Simulation summary

| crystal | symmetry | system | functional | remark | result |
|---|---|---|---|---|---|
| SrLaSe2 | P4/nmm | - | r2SCAN | - | heat of formation -2.3 eV per atom |
| MgTl3 | Pm-3m | - | anisotropic Eliashberg theory in PBEsol | - | critical temperature within the anisotropic Migdal–Eliashberg formalism 3.3 K |
| Na2Ba2UO2S4 | P-1 | - | r²SCAN+rVV10 | - | wavenumber of the softest optical phonon 63 cm-1; maximum zone-center phonon frequency with LO-TO splitting 730 cm-1; summed width of the hyperbolic frequency windows 246 cm-1 |
| magnesium carbodiimide (MgCN2) | R-3m | - | r²SCAN, of the electrons alone, at long wavelengths | - | n 1.791; birefringence magnitude 0.505 |
| Ba3MgTe2F4 | I-4m2 | - | HSE06 | - | calculated smallest direct gap 3.24 eV |
| NaSbIF3 | P-1 | - | DD-r²SCANH with spin-orbit coupling | - | calculated bandgap 4.3 eV |
| MgNi3Si7 | R-3c | wavelength: 350, thickness: 10 | PBEsol, for the best-conducting or the mean polarisation | above a zero of ε1 at 0.81 eV that is too damped to count | lowest plasmon excitation energy (polarization-averaged or polarized along the best-conducting direction) 19.43 eV |
| CaSnN2 | P6_3/mmc | - | r2SCAN | - | ρ_calc 5.93 g cm⁻³; energy relative to competing phases 48 meV per atom; cohesion energy 4.29 eV per atom |
| CuAlSi2As4 | I-4 | - | a calculation of effective masses (r²SCAN on HSE06's structure, without spin-orbit coupling) | - | average hole effective mass 0.42 m_0; electron density-of-states effective mass 0.64 m_0; electron effective mass in the lightest direction 0.32 m_0; maximum directional electron effective mass 0.62 m_0; energy of the next band above the CBM at the same k-point, relative to the CBM 0.31 eV; hole DOS mass 0.66 m_0 |
| Ag2Al | Pnma | interstitial H | r2SCAN | - | binding energy (BE) of one additional H atom -0.84 eV; excess volume of the cell with one added H atom over the pristine cell 6.5 Å³; M_tot(host cell + one H atom) − M_tot(host cell) 0.00 μ_B |
| tripotassium orthovanadate (K3VO4) | P2_13 | - | HSE06 | - | calculated bandgap 5.7 eV |
| YMg3Al5Si3N12 | P1 | - | r2SCAN | - | largest squared coupling factor of the longitudinal thickness mode 8.6 %; maximum longitudinal piezoelectric strain coefficient 7.6 pC/N; maximum longitudinal piezoelectric stress coefficient 1.75 C/m2; largest thin-film transverse piezoelectric coefficient e31,f 1.38 C/m2; maximum piezoelectric voltage constant g_33 62.9 mV m/N; max. harvester FoM e31,f²/ε 17.0 GPa |